Compound  Symmetry  System  Functional  Remark  Result
cuprous aluminate (CuAlO2)  I-42d  -  r2SCAN+D3(BJ)-ATM  -  density of states within about 0.2 eV of the Fermi level 0.415 states/eV per atom
Ru5Ni  P-6m2  +3.6% uniaxial strain along [1-100], other dimensions held  GGA-PBEsol  -  density of states within about 0.2 eV of the Fermi level 0.997 states/eV per atom; energy relative to the unstrained cell 27.13 meV/atom; uniaxial stress, positive in tension 17.85 GPa
WMoC  P-3m1  -  HSE06 hybrid DFT  -  density of states within about 0.2 eV of the Fermi level 0.339 states/eV per atom
V2MoSi  P42/mmc  -  GGA-PBEsol  -  density of states within about 0.2 eV of the Fermi level 0.689 states/eV per atom; shear modulus (Hill average) 126.9 GPa; Young's modulus (Hill average) 321.6 GPa; elastic constant C11 418.0 GPa; elastic constant C12 138.3 GPa; elastic constant C13 132.0 GPa
CaAg2Si2  I4/mmm  -  HSEsol  -  density of states within about 0.2 eV of the Fermi level 0.245 states/eV per atom
RhNiCuSn  F-43m  -  r2SCAN meta-GGA  doubtful: a missing or small moment may come from starting with too little spin, or none  density of states within about 0.2 eV of the Fermi level 0.586 states/eV per atom; mean Fermi velocity 4.639 10⁵ m/s
WPdPt  Cmcm  +3.6% biaxial strain in the (100) plane  GGA-PBEsol  -  density of states within about 0.2 eV of the Fermi level 0.635 states/eV per atom; energy relative to the unstrained cell 65.68 meV/atom; mean in-plane stress, positive in tension 18.58 GPa
VRh  Cmmm  +4.5% biaxial strain in the (100) plane, other dimensions held  r2SCAN meta-GGA  -  density of states within about 0.2 eV of the Fermi level 0.543 states/eV per atom; mean Fermi velocity 2.972 10⁵ m/s; energy relative to the unstrained cell 81.80 meV/atom; mean in-plane stress, positive in tension 19.55 GPa